DFT results

When InGaScAlO6 [R3, #146] is calculated with DFT (LDA) (remark: doubtful: it includes the strain energy of another functional's geometry), the mixing enthalpy with respect to R3 InGaAl2O6 and R3 InGaSc2O6 is 20.49 meV per atom.